Computed values

Formula & Theory & Total energy change from the initial state [eV] \\
\hline
Si: silicon with 3 Si added, in charge state +2, structure 631fce & PBEsol & -0.52 \\
HfO2: polar orthorhombic HfO2 with 1 O, 1 Zr and 1 H added, and 1 Hf removed, in charge state −2, structure 6d1573 & DFT (r2SCAN) & -0.01 \\
SiO2: α-quartz with 2 C, 1 N and 1 H added, and 2 Si removed, structure f66bf9 & PBEsol & -0.19 \\